We ran r2SCAN on GaPtScSi in C2/m and found that its 4p orbital population per Ga atom (occupied states) is 2.4, its occupied Ga 4p band centre relative to E<sub>F</sub> is -4.18 eV, its 3p orbital population per Si atom (occupied states) is 3.0 and its occupied Si 3p band centre relative to E<sub>F</sub> is -4.72 eV.